First-principles data

Within DFT (LDA), TiWS2Te2 in P-6m2 is found to have a magnetization M of 0.0 μB/atom.
FeAlF5 in Immm was studied in DFT (r2SCAN), where its magnetization M equals 0.6 μB/atom.
Within hybrid DFT (HSE06), intermetallic Zn3Pt6CoNi2 in C2/m (in the Mg3Pt6CoNi2 lattice) is found to have a magnetization M of 0.5 μB/atom.
intermetallic Ni3In in P63/mmc (+4.5% (11-20) biaxial strain, out-of-plane dimension fixed) was studied in HISS, where its magnetization M equals 0.7 μB/atom.
Within BLYP, intermetallic RhNiCu2 in Pmm2 is found to have a magnetization M of 0.3 μB/atom.
the calcium cobalt manganese germanide CaCoMnGe2 in I-4m2 (+1.5% (001) biaxial strain, out-of-plane dimension fixed) was studied in DFT (LDA), where its magnetization M equals 0.4 μB/atom.
BaFeTeO6 in P312 was studied in PBE0, where its magnetization M equals 0.2 μB/atom.
Within OFR2, intermetallic CoMn3Ni4 in P4/mmm (+2.4% [110] uniaxial strain) (remark: not the ground state) is found to have a magnetization M of 1.1 μB/atom.
Within TM, MnS2 in Pa-3 is found to have a magnetization M of 0.3 μB/atom.
NiY2SiO6 in R-3 was studied in DFT-PBEsol, where its magnetization M equals 0.2 μB/atom.
Within DFT (r2SCAN), the lanthanum chromium oxide LaCrO3 in R-3c (remark: not the ground state) is found to have a magnetization M of 0.6 μB/atom.
the tantalum palladium nickel germanide TaPdNi2Ge2 in P4mm was studied in DFT (r2SCAN), where its magnetization M equals 0.1 μB/atom.
the neodymium gold zinc silicide Nd2AuZnSi2 in P-6m2 (2 GPa) was studied in PBEsol+U, where its magnetization M equals 1.1 μB/atom.
CuMnAs in P4/nmm (-3% biaxial strain in the (001) plane) was studied in PBEsol+SOC (remark: not the ground state), where its magnetization M equals 0.8 μB/atom.
Within DFT (r2SCAN), intermetallic VAg4 in C2/m is found to have a magnetization M of 0.0 μB/atom.
GdSF in P4/nmm was studied in B3LYP, where its magnetization M equals 2.3 μB/atom.
Within hybrid DFT (HSE06), MnZnSe2 in R-3m (remark: not the ground state) is found to have a magnetization M of 1.2 μB/atom.
Within DFT-PBEsol, BaCoAsO6 in P312 is found to have a magnetization M of 0.2 μB/atom.
intermetallic Co2PdPt5 in I4/mmm was studied in WC, where its magnetization M equals 0.7 μB/atom.
the tungsten hafnium titanium oxide WHfTiO6 in P312 was studied in DFT (r2SCAN), where its magnetization M equals 0.2 μB/atom.
Within SCAN, intermetallic TaMoCo6 in P-6m2 (in the TaMoRh6 lattice) (remark: doubtful) is found to have a magnetization M of 0.6 μB/atom.
Within DFT (LDA), intermetallic CoRuAg in I4mm is found to have a magnetization M of 0.0 μB/atom.
Within hybrid DFT (HSE06), the titanium niobium nitride Ti2Nb3N5 in P-6m2 is found to have a magnetization M of 0.2 μB/atom.
Fe2Si in P-3m1 (+0.5% biaxial strain in the (0001) plane) was studied in WC, where its magnetization M equals 0.7 μB/atom.
Within DFT-PBEsol, Gd3ScO in Pm-3m (+2.4% biaxial strain in the (001) plane) (remark: not the ground state) is found to have a magnetization M of 4.3 μB/atom.
Within MS-B86bl, intermetallic VPt5 in Cmmm (in the TiPt5 lattice) is found to have a magnetization M of 0.2 μB/atom.
the sodium manganese tin bromide Na2MnSnBr6 in R3 was studied in DFT (LDA), where its magnetization M equals 0.5 μB/atom.
Within HISS, MnIn in P6/mmm is found to have a magnetization M of 2.1 μB/atom.
Within PBE0, Cu2NiSiO4 in P2/m (-0.8% uniaxial strain along [001]) is found to have a magnetization M of 0.2 μB/atom.
AlB2-type CrB2 in P6/mmm was studied in hybrid DFT (HSE06), where its magnetization M equals 0.8 μB/atom.
intermetallic CoAgCu3 in R3m was studied in hybrid DFT (HSE06), where its magnetization M equals 0.4 μB/atom.
Within HSE12s, the dysprosium iridium silicide DyIrSi3 in I4mm is found to have a magnetization M of 1.0 μB/atom.